With r²SCAN with HSE06 band edges, we obtain for In$_{Li}$ in monoclinic Li$_4$InAsO$_6$ (space group C2, #5) (2a position (0, 0.67, 0), optimal growth conditions for forming this defect) (remark: further charges may be stable) a defect formation energy at mid-gap of 0.39 eV.

Calculations on Ru migration by the interstitial mechanism in SrTiO3 (space group I4/mcm) (tetragonal, charge +1, unpaired electrons: 1) with r²SCAN (remark: The search reached its limit of time before it had tried every likely hop, so a lower path is likelier than usual; The lowest form's or the saddle's largest moves, in the smaller cell and then in HSE06, add up to over 0.8 Å, so HSE06's value is less sure) yield a migration barrier for 3D percolation of 1.85 eV.

With r²SCAN, we obtain for the (110) surface of pyrite-type SiP2 (space group Pa-3) (ending in P over Si2P2) an azimuthally averaged tensile surface stress of 1.2 N/m.

Calculations on a (10-2)-oriented surface of monoclinic Ca$_4$Ta$_2$O$_9$ (space group P2$_1$/c, #14) (2 O termination above O, from the bulk band edges) with HSE yield an ionisation energy of 7.3 eV.

Calculations on Br$_{Se}$ in cubic Tl$_3$VSe$_4$ (space group I-43m, #217) with r²SCAN+rVV10 with HSE06 band edges yield a no. of unpaired electrons for defect charge +1 of 0.00 and a no. of unpaired electrons for defect charge 0 of 1.

With r²SCAN, we obtain for the (001) surface of Ba2Ca2Ni3C5 (space group C2/m) (ending in Ba over C) a work function φ of 1.3 eV.

With r²SCAN+U, we obtain for a (10-12)-oriented surface of trigonal CsFe$_3$(SeO$_3$)$_2$F$_6$ (space group P-3m1, #164) (F termination above O, from the bulk band edges) an electron affinity of 5.3 eV.

Calculations on V$_{O}$ in tetragonal LaBiOS$_2$ with HSE (remark: further charges may be stable; The perfect crystal gains by a distortion that a defect or a carrier set off in another calculation, so it is probably unstable at 0 K, and these numbers are for the undistorted form) yield a (2+/+) double donor level above the valence band of 1.24 eV, a (2+/+) double donor level below the conduction band of 0.00 eV, a (+/0) donor level above the valence band of 1.24 eV and a (+/0) donor level below the conduction band of 0.00 eV.

With r²SCAN with HSE06 band edges, we obtain for V$_{Al}$ in olivine-type MgAl$_2$S$_4$ (4a position (0, 0, 0), optimal growth conditions for forming this defect) a defect formation energy at mid-gap of 2.11 eV.

Calculations on the O$_{N}$–H$_{i}$ complex in AlN with HSE yield a metastable (2+/+) double donor level above the valence band of 3.39 eV, a metastable (2+/+) double donor level below the conduction band of 2.21 eV, a metastable (+/0) donor level above the valence band of 1.48 eV and a metastable (+/0) donor level below the conduction band of 4.11 eV.

With HSE, we obtain for the (10-10) surface of Rb3Sb2Br9 (space group P-3m1) (ending in RbBr over 2 Br, from the bulk band edges) an ionisation energy of 5.6 eV.

Calculations on the (201) surface of Rh5Ga2As (space group Pbam) (ending in RhGa over Rh) with r²SCAN yield a γ$_{surf}$ of 1.7 J m⁻².

Calculations on F$_{O}$ in triclinic C$_{15}$H$_{10}$Cl$_2$O (space group P-1, #2) with r²SCAN+rVV10 with HSE06 band edges yield a (+/0) donor level above the valence band of 1.06 eV and a (+/0) donor level below the conduction band of 1.90 eV.

With r²SCAN, we obtain for a (130)-oriented surface of orthorhombic LiWSbO$_6$ (space group Pbcn, #60) (half a layer of O termination above half a layer of O and O, from the bulk band edges) an electron affinity of 5.4 eV.

With r²SCAN, we obtain for a (110)-oriented surface of tetragonal ZnIn$_2$SnP$_4$ (space group I-42m, #121) (P termination above 2 In, from the bulk band edges) an electron affinity of 4.2 eV.

Calculations on a (11-20)-oriented surface of rhombohedral Ba$_3$SrBiO$_6$ (space group R-3, #148) (Ba$_2$O termination above O, from the bulk band edges) with HSE yield an electron affinity of 1.2 eV.